First-principles data

[r2SCAN+rVV10] NO2 in P1, (111) surface (remark: may be polar): E_surf = 0.3 J m⁻²
[r2SCAN meta-GGA] trigonal AlInO in P3: mass per unit volume = 5.41 g cm⁻³, energy relative to the most stable decomposition products = 91 meV/atom, atomisation energy per atom = 4.69 eV per atom, D(E_F) = 0.20 per eV per atom
[r2SCAN+U] tetragonal CoLiO4Ru in P4122: net spin moment = 0.0 μB/atom
[r2SCAN+rVV10] InGeSb in Pmn21: B_0 = 50 GPa
[diffusion Monte Carlo on cohesion (with LDA's fixed nodes)] monoclinic B2O3 in Cc: DMC cohesive energy = 6.68 eV per atom [expt.: B2O3 (hexagonal, P3121): cohesive energy = 6.4718 eV per atom (0 K)]
[r2SCAN meta-GGA] CrAlSi2 in Cmcm: net spin moment = 0.0 μB/atom
[r2SCAN meta-GGA] BaSrCa2Si2 in Pmn21: B_0 = 35 GPa
[the learned potential PET-MAD, at its own relaxed structure and not DFT's] Cu2Al in P6222: mean atomic volume of the MLFF-optimized structure = 12.42 Å^3/atom, formation energy ΔE_f with structures relaxed and evaluated by a machine-learned interatomic potential = -0.181 eV per atom, ΔE_MLIP vs. competing phases (all phases MLIP-relaxed) = 45 meV/atom [expt.: Cu2Al (phase not stated): formation enthalpy = -16.5 kcal/mol (298 K)]
[r2SCAN+rVV10] triclinic K2MoO5 in P1, no spin: formation energy = -1.9 eV per atom
[r2SCAN meta-GGA] triclinic BaCo2N2Sn in P-1: formation energy = -0.3 eV per atom
[r2SCAN+U] monoclinic CoO6Rh3 in C2: highest magnetic moment on any atom = 2.48 μ_B, magnetisation μ_0M = 0.22 T, absolute spin polarisation at the Fermi level = 87 %, energy of the lowest non-ferromagnetic order relative to the ferromagnetic state = 16 meV per magnetic atom
[r2SCAN+U+rVV10] monoclinic Fe2O9S2 in C2/m: highest magnetic moment on any atom = 3.96 μ_B, magnetisation μ_0M = 0.00 T, energy of the lowest non-ferromagnetic order relative to the ferromagnetic state = -149 meV per magnetic atom